Simulation summary

LDA+SOC gives YInGaAlN$_{4}$ (space group No. 6) (remark: doubtful: it includes the strain energy of another functional's geometry) an energy of mixing from YGa2AlN4 and YIn2AlN4 in the Pmm2 structure of 0.912 meV/atom.